crystal	symmetry	method	W–neighbour distance averaged over the 15 closest atoms [Å]	Mn–neighbour distance averaged over the 15 closest atoms [Å]
Co4MnW3P4	#6	DFT (PBE)	2.758	2.751